Within HSE06, CdK$_4$Cl$_6$ (R-3c, rhombohedral) (-1.5% biaxial strain parallel to (0001)) is found to have a lattice parameter a of 12.06 angstrom, a lattice constant c of 15.18 angstrom, a density of 2.510 g/cm³, a mean nearest-neighbour distance of 2.847 angstrom, a minimum distance from Cd to its nearest neighbors of 2.650 angstrom and a longest Cd–neighbour distance in the first coordination sphere of 2.650 angstrom. Measurements on unstrained CdK4Cl6 (CdK4Cl6 type, R-3c) find a = 12.105, c = 14.909 Å. Measurements on unstrained CdK4Cl6 (R-3c) find a density of 2.655 g/cm³ (single crystal, 293 K, flotation).

CdNi$_3$ (I4/mmm, tetragonal) (at the lattice parameters of Ni$_3$Ga) was studied in SCAN, where its average DOS within approximately ±0.2 eV of the Fermi level equals 0.927 states/eV per atom, its avg. Fermi velocity v$_F$ equals 2.486 10⁵ m/s, its electron spin polarization in an energy window around E$_F$ equals -68.45 % and its highest spin moment of any atom equals 0.606 Bohr magnetons.

Within GGA-PBEsol, NiBaCl$_6$ (R-3m, rhombohedral) (remark: doubtful: two programs disagree under PBEsol) is found to have a R at 589 nm of 20.48 % and an extinction coefficient at 589 nm of 1.138.

Within SevenNet-0 (machine-learned potential), scheelite-type CaMoO4 (I41/a) (-1% biaxial strain in the (001) plane) is found to have a strain energy E$_s$ of 1.169 meV per atom and an average in-plane normal stress (+ tensile, − compressive) of -1.410 GPa.

Within r²SCAN, Ni$_3$Pt$_3$Co$_2$ (Cm, monoclinic) is found to have a density of 14.35 g/cm³, a mean nearest-neighbour distance of 2.503 angstrom, a lattice parameter a of 16.97 angstrom, a unit-cell parameter b of 2.646 angstrom, a lattice constant c of 4.546 angstrom and a β (conventional cell) of 94.83 deg.

Within PET-MAD-S 1.6 (machine-learned potential), CaPbTe2 (P4/mmm) (on the lattice of CaSnTe2) is found to have a B$_0$ of 48 GPa.

dimorphite (As$_4$S$_3$) (Pnma, orthorhombic) (+0.5% biaxial strain parallel to (001)) was studied in rev-vdW-DF2, where its hole effective mass (harmonic mean over directions) equals 1.230 m_0, its strain energy E$_s$ equals 0.046 meV per atom and its average in-plane normal stress (+ tensile, − compressive) equals 0.078 GPa.

Within r²SCAN, TaLaSrBaO$_6$ (Cm, monoclinic) is found to have a conduction-band effective mass of 0.90 m_0.